DFT results

transition-state theory on r²SCAN+rVV10 gives (1-ethyl-1,4-cyclohexadiene)(ethylbenzene)ruthenium adsorbed on a full inhibitor layer of acetic acid (bound by AcOH + OH* → C2H3O2* + H2O; 0.7 per nm²) on methylated a-SiO2 representing SiOCH, with surface densities of 2.8 nm⁻² for Si-CH3 and 1.4 nm⁻² for OH (A = 1.45 nm² per cell) (remark: not checked against measurements; crowded by its periodic images; one patch of a glass that a learned potential made; the slab may have a lower form; with estimated vibrations) an activation energy for molecular desorption from the Arrhenius equation at 250 °C of 0.67 eV, a log10(ν_des / s⁻¹) for desorption of the intact molecule at 250 °C of 19.1, a log10(k_des/s⁻¹) for molecular desorption at 150 °C of 11.0 and a log10(k_des/s⁻¹) for molecular desorption at 250 °C of 12.6.

transition-state theory on r²SCAN+rVV10 predicts that trihydrido(trimethylamine)aluminium adsorbed on bare Cu(111) (0.88 nm² cell) has an activation energy for molecular desorption from the Arrhenius equation at 250 °C of 1.85 eV, a log10(ν_des / s⁻¹) for desorption of the intact molecule at 250 °C of 17.0, a log10(k_des/s⁻¹) for molecular desorption at 150 °C of -5.1, a log10(k_des/s⁻¹) for molecular desorption at 250 °C of -0.8, a log10(k_des/s⁻¹) for molecular desorption at 350 °C of 2.0 and a log10(k_des/s⁻¹) for molecular desorption at 450 °C of 4.1.